First-principles data

At the rev-vdW-DF2 level, NiCl2* on Si-terminated NiSi2(111) precovered by CH3* at 5.2 nm⁻² (periodic surface cell of 1.15 square nanometres) (remark: an adsorbed state may be short-lived; it may split as it lands) shows a closest Ni(ads)–Si(surf) contact of 2.25 Å, a nearest-neighbour distance from adsorbate Ni to surface Ni of 2.37 Å, a closest Cl(ads)–Si(surf) contact of 2.36 Å and a longest intra-adsorbate Ni-Cl bond length of 2.30 Å.